Formula; Space group; Case; Theory; Remark; Result
Ge–Ge bond cleavage by water in the Ge cluster model Ge(GeH₃)(OH)₂-GeH₃ in the aqueous phase; -; 6 further explicit waters, in pure water, direct path with no adduct; B3LYP-D4/C-PCM; "this method missed its lab check; ωB97M-V's barriers for Ge and SiGe are far above those from measured etch rates"; Gibbs free energy increase at 25 °C between the two points that define the ωB97M-V barrier 132.5 kJ/mol
surface reaction Si₂H₆_ad → SiH₃SiH₂_ad + H_ad on Si-terminated WSi₂(112) (tetragonal phase) in the presence of 18.5 coadsorbed W per nm²; -; 1.24 nm² cell; RPBE//rev-vdW-DF2; "the surface itself rearranges; the layer is metastable; no saddle, as the path falls straight to the products; a reactant or product has no intact minimum; further bonds break past the saddle"; Ea,app along the proposed path (gas-phase reactant as reference) -3.50 eV
amorphous In-Ga oxide (In:Ga = 1:2); -; "O atom (bonded to 1 In and 2 Ga; 2.95 Å from the defect) at an O vacancy (charge +2; the missing O was bonded to 2 Ga; nearest metals Ga at 1.9 Å, Ga at 2.7 Å, Ga at 2.8 Å, In at 2.8 Å and Ga at 3.1 Å)"; LAK on r2SCAN geometries; "such values missed their lab check; a learned potential made the glass"; ¹⁷O quadrupole coupling C_Q (eQV_zz/h) 4.32 MHz
rock-salt MgO; -; defect pair of gallium incorporated on the magnesium sublattice and gallium incorporated on the magnesium sublattice, charge -1, spin 1/2, about C2h symmetry, nucleus: Mg with 6 O at 2.01 to 2.12 Å, 4.45 Å from the atom with the most spin, mean of 2 alike; r2SCAN on HSE06 geometries; this charge is never the stable one; "²⁵Mg NQCC -5.47 MHz; Voronoi atomic spin population ρ 0.004 electrons"
As on Si's site with added H near the interface of SiO2 on Si0.75Ge0.25(001) strained to Si; -; 3.5 Å into the Si0.75Ge0.25 from interface 1; HSE06; "one site in one model; shallow levels aren't counted; the passivant doesn't stay bonded at the defect; its depth differs with its charge"; defect charge q stable over the whole Si₀.₇₅Ge₀.₂₅ bandgap 0.00 e
ZrC; Fm3̄m, no. 225; molybdenum incorporated on the zirconium sublattice, rich limits set by the pure elements or spontaneous vacancies, ignoring other compounds; RPBE on r2SCAN geometries; not checked against measurements; "solution energy of Mo under Zr-rich conditions, relative to bulk Mo 0.96 eV; solution energy of Mo under C-rich conditions, relative to bulk Mo 0.08 eV"
monoclinic HfO₂; P2₁/c, no. 14; defect pair of an interstitial fluorine atom and lanthanum incorporated on the hafnium sublattice, in its lowest form at each charge; HSE06; not checked against measurements; "P_min (q = -2, EF at VBM), lowest principal value of the elastic dipole tensor Pij (P > 0 for expansion) 17.6 eV; intermediate principal component of the defect elastic dipole in charge state -2, Fermi energy at the valence-band maximum, positive for a defect that expands the host 20.6 eV; largest elastic dipole eigenvalue at charge -2, Fermi energy at the valence-band maximum (positive if the lattice expands) 28.7 eV"
Pd_5 cluster on α-cristobalite SiO₂(101) (2.4 OSiMe3/nm², 2.4 OH/nm²); -; lowest form found, unreacted with the surface; rev-vdW-DF2; "the same calculation in r2SCAN+rVV10 missed its lab check; may include a change of the surface itself; an atom lies within the surface; rests on an intact structure that is metastable against reacting with the surface"; "island binding energy per atom with respect to well-separated adatoms (> 0 if bound) 0.65 eV; dissociation energy for loss of one atom as an isolated adatom 1.01 eV"
4H-SiC; -; defect pair of scandium incorporated on the silicon sublattice and fluorine incorporated on the carbon sublattice, 4H polytype, charge +2, on the C site with 4 Si at 1.88 to 1.90 Å and the Si site with 4 C at 1.88 to 1.89 Å; r2SCAN; -; "⟨q_Bader⟩ over 2 C atoms at 3.1 Å from the defect centre -2.73 e; ⟨q_Bader⟩ over 2 C atoms at 3.2 Å from the defect centre -2.72 e; Bader atomic charge at a single Si site (distance to defect centre: 3.3 Å) 2.75 e; Bader atomic charge at a single Si site (distance to defect centre: 3.4 Å) 2.75 e; Bader atomic charge at a single C site (distance to defect centre: 3.5 Å) -2.73 e; Bader atomic charge at a single C site (distance to defect centre: 3.6 Å) -2.72 e"
initially clean Au(111) after adsorption of 13.7 F atoms per nm²; -; reaction 1/2 F2(g) → F(surface), 0.87 nm² cell; r2SCAN+rVV10; "this method missed its lab check; a rebuilt layer, which a real surface needn't reach"; "integral reaction energy at this coverage, averaged from zero coverage -1.78 eV; ΔEr averaged over the coverage interval starting at 10.3 nm⁻² and ending at this coverage -1.67 eV"
the reaction SiH2Cl2* → SiHCl2* + H* on Co/Si-terminated CoSi(100) precovered with 1.3 iPr-amd per nm²; -; 1.56 nm² cell, iPr-amd: N,N'-diisopropylacetamidinate; r2SCAN+rVV10//rev-vdW-DF2; "the same calculation in rev-vdW-DF2 missed its lab check on clean surfaces' barriers; the slab's lower magnetic state isn't used; the clean surface's value is doubtful; the clean surface's cell may differ in width"; change in apparent activation energy relative to the clean surface, both measured from the gas phase -0.20 eV
cluster of 2 Zn atoms on the 2×1-reconstructed Si(100) surface with one H adsorbed on each dimer atom; -; unreacted with the surface; r2SCAN+rVV10; this method missed its lab check; energy of the non-flat (heaped or upright) geometry referenced to the flat-lying geometry 0.13 eV